wurtzite CdSe (No. 186), interstitial nitrogen atom / HSE06 (remark: a lower state may be missing; spin-orbit coupling matters here, and is left out; this method missed its lab check) / trap level Et − Ev (+/0) 0.90 eV / trap depth Ec − Et (+/0) 0.68 eV